DFT results

PBEsol predicts that interstitial F at the coincidence interface of Pnma NiSi(010) with Ta-terminated WC-type TaN(0001) (A = 1.42 nm² per solute, coincidence lattice of 5:19 surface meshes, azimuthal rotation 7.4°, TaN strained by 3.5% and -3%) (remark: the same calculation in r2SCAN missed its lab check; an idealized interface, with no sites tried inside the TaN; the conductor would break within itself first) has a Rice-Wang change in the work of separation per solute atom (negative if embrittling) (solute on the TaN fracture surface) of -3.25 eV.
RPBE gives germanium substituted for aluminum at the (112)[1-10] symmetrical tilt grain boundary in theta-CuAl2 (one impurity atom per 0.83 nm²) (remark: not checked against measurements; the fracture surfaces are metastable) a Rice-Wang change in the work of separation per solute atom (negative if embrittling) (solute at its most stable site on either fracture surface) of -1.03 eV.
RPBE gives Mo on the Al site at the Σ11 (113)[1-10] symmetric tilt grain boundary in L1_2 Al3Sc (one impurity atom per 1.11 nm²) (remark: not checked against measurements) a Rice-Wang change in the work of separation per solute atom (negative if embrittling) (solute left where the cleavage finds it) of 0.73 eV.
RPBE gives Ru substituting for Co at the Σ3 (112)[1-10] symmetric tilt boundary in fluorite CoSi2 (one impurity atom per 1.04 nm²) (remark: not checked against measurements; the fracture surfaces are metastable) a Rice-Wang change in the work of separation per solute atom (negative if embrittling) (solute at its most stable site on either fracture surface) of 0.01 eV.
PBEsol gives nitrogen at the Σ5 (210)[001] symmetric tilt grain boundary in fcc gold (one impurity atom per 0.76 nm²) (remark: only its sign in r2SCAN was checked against measurements) a Rice-Wang change in the work of separation per solute atom (negative if embrittling) (solute left where the cleavage finds it) of -0.82 eV.
RPBE predicts that the Mn-for-Mo substitution at the coincidence interface of Si-terminated 3C-SiC(111) on tetragonal MoSi2(110) (A = 0.71 nm² per solute, coincidence lattice of 4:9 surface meshes, azimuthal rotation 0.1°, SiC strained by -2% and -2.3%) (remark: the same calculation in r2SCAN missed its lab check; an idealized interface, with no sites tried inside the SiC) has a Rice-Wang change in the work of separation per solute atom (negative if embrittling) (solute on the MoSi2 fracture surface) of 0.21 eV.
RPBE gives Bi solute atom at the [1-10]-axis Σ3 symmetric tilt CSL boundary on the (111) plane of bcc Mo (one impurity atom per 0.69 nm²) (remark: only its sign in r2SCAN was checked against measurements) a Rice-Wang change in the work of separation per solute atom (negative if embrittling) (solute at its most stable site on either fracture surface) of -2.73 eV.
RPBE predicts that palladium at the coincidence-lattice interface of molybdenum (110) with the titanium-terminated (111) face of TiN (A = 0.98 nm² per solute, coincidence lattice of 14:13 surface meshes, azimuthal rotation 0.8°, TiN strained by 0.2% and -2.7%) (remark: the same calculation in r2SCAN missed its lab check; an idealized interface, with no sites tried inside the TiN) has a Rice-Wang change in the work of separation per solute atom (negative if embrittling) (solute on the TiN fracture surface) of -0.98 eV.